1. ScCo4Al (space group #216), Ga at the Co position (Ga_Co), 1 in 16: r²SCAN electronic density of states near the Fermi level (within about 0.4 eV) 0.799 states/eV per atom, spin polarization near the Fermi level -41.07 %, maximum site-projected spin moment 1.795 μ_B
2. ZnBi2O6 (space group #162): DFT-LDA (remark: doubtful: it includes the strain energy of another functional's geometry) formation energy -0.89 eV per atom
3. In5GaP6 (space group #21), neutral vacant P site (Va_P) (next to 1 Ga and 3 In), 24-atom cell: r²SCAN average nearest-neighbor outward relaxation at the defect site -0.132 Å, displacement d_max of the most displaced host atom 0.603 Å
4. Mg2Cd3Se2Te3 (space group Cm), (010) surface, 6.7 Å film: HSE computed smallest valence-to-conduction band gap at the same k-point 2.656 eV